## cubic ordered GaSb0.75P0.25 [P-43m], +1% (001) biaxial strain
PBE results
computed band gap: 0.0 eV

## monoclinic ordered W0.75Mo0.25O3 [Cm], under uniaxial strain of +2.4% in the [100] direction
HSE06@PBE results
computed band gap: 3.2 eV